DFT results

| Compound | Space group | System | Theory | Remark | Result |
|---|---|---|---|---|---|
| Fe₃Co₂Ni₂ | Cm | +3% biaxial strain in the (010) plane | EAM (force field) | - | E(ε) − E(0) 17.47 meV per atom; average in-plane stress (σxx + σyy)/2 (tensile > 0) 7.688 GPa |
| ordered Ta₀.₄Nb₀.₆C | C2/m | on the lattice of Ta2Nb3N5 | DFT-PBEsol | - | theoretical VBM–CBM gap 0.0 eV |
| GeSiN₂O | P2₁ | -3% biaxial strain in the (100) plane | PBEsol+D3(BJ) | - | theoretical VBM–CBM gap 3.8 eV |
| Al2PSb | R3m | at 4 GPa | SevenNet-l3i5+D3(BJ) (machine-learned potential) | without LO-TO splitting | highest phonon wavenumber at q = 0 (without LO–TO splitting) 435 cm⁻¹ |
| Nb₃AsP₂ | Cm | +3% biaxial strain in the (001) plane | LAK | - | theoretical VBM–CBM gap 0.0 eV |
| defect chalcopyrite zinc aluminum selenide | - | - | DFT (r2SCAN) | - | lowest optical phonon frequency at Γ (imaginary shown as negative) 85.28 cm⁻¹ |
| ordered Ta₀.₅Nb₀.₅P | Imm2 | +4.5% shear strain between [010] and [100] | DFT-PBE | - | E(ε) − E(0) 19.14 meV per atom; shear stress 8.512 GPa |
| Na₅LiSe₆ | P6̄2m | - | DFT-PBEsol | - | average DOS within approximately ±0.4 eV of the Fermi level 0.286 states/eV per atom |
| SnWO₅ | Pm | -1.5% biaxial strain in the (001) plane | DFT-PBEsol | - | maximum distance from Sn to its first-shell neighbors 2.175 Å; strain component in the direction normal to (001) 0.450 % |
| Ni₄B₃ | C2/c | -1% biaxial strain in the (100) plane | DFT-PBE | - | maximum distance from B to its first-shell neighbors 2.143 Å; strain component in the direction normal to (100) 0.753 % |
| Ge₂SbScTe₅ | P3m1 | - | DFT (LDA) | - | theoretical VBM–CBM gap 0.4 eV |
| Sb₂SeTe₂ | - | two-dimensional crystal, +3% uniaxial strain along a shortest lattice vector | PBE+D3(BJ) | - | ionization potential 5.1 eV |
| WMo₂Si₆ | C222 | -4.5% uniaxial strain along [010], other dimensions held | PET-OMAD-S (machine-learned potential) | - | E(ε) − E(0) 37.77 meV per atom; uniaxial tensile stress (negative in compression) -22.13 GPa |
| ZrNb₃Si₄ | Pmmm | - | DFT-PBEsol | - | heat of formation -0.5 eV per atom |
| TaNbO5 | Cm | - | RPBE | - | theoretical min. direct gap 2.902 eV |
| SiP₂O₇ (silicon pyrophosphate) | P6₃/m | -1% biaxial strain in the (0001) plane | DFT (LDA) | - | conduction-band effective mass 0.70 mₑ |